Calculations on CuHfSiAs (No. 129) with RPBE yield a RPBE adsorption energy of H of -0.37 eV. With RPBE, we obtain for the (10-10) surface of InTi3N2 (P63/mmc) a RPBE adsorption energy of H of -0.376 eV. Calculations on the (011) surface of LiSr2MgSn2 (P21/c) with RPBE yield a RPBE adsorption energy of H of -0.35 eV, a RPBE adsorption energy of S of -2.10 eV and a ΔE_H* − ΔE_S* (RPBE) of 1.75 eV. Calculations on Zr₂Hf₂O (No. 64) with RPBE yield a RPBE adsorption energy of H of -1.17 eV.